Simulation summary

## K3RbSeTe (R3m)
HSE06 results
calculated E_gap: 2.78 eV

## rhombohedral Bi3InS6 (R3m), +1.5% equibiaxial strain in (0001)
r2SCAN+D4 results
calculated E_gap: 1.08 eV